DFT results

We ran rVV10 on TiMoS2Se2 in P3m1, No. 156 (+3% (0001) biaxial strain) and found that its (0001) out-of-plane strain is -1.508 %. When YAlO3 in R-3c, No. 167 (-2% (0001) biaxial strain) is calculated with PBE, the (0001) out-of-plane strain is 1.012 %. We ran r2SCAN+rVV10 on SnMoS2Se2 in P3m1, No. 156 (-0.75% (0001) biaxial strain) and found that its (0001) out-of-plane strain is 0.458 %. When In3P2Sb in P3m1, No. 156 (+1% (0001) biaxial strain) is calculated with PBEsol, the (0001) out-of-plane strain is -0.598 %. When WMoN2 in P3m1, No. 156 (-1% (0001) biaxial strain) is calculated with PBE, the (0001) out-of-plane strain is 0.557 %. When TiCo6Ge3Si3 in P3m1, No. 156 (-3% (0001) biaxial strain) is calculated with PBE, the (0001) out-of-plane strain is 1.672 %. We ran PBE on α-quartz SiO2 in P3221 (-2.4% biaxial strain in the (0001) plane) and found that its (0001) out-of-plane strain is 0.481 %. When W2N in P-31m (-1% biaxial strain in the (0001) plane) is calculated with PBE, the (0001) out-of-plane strain is 1.395 %.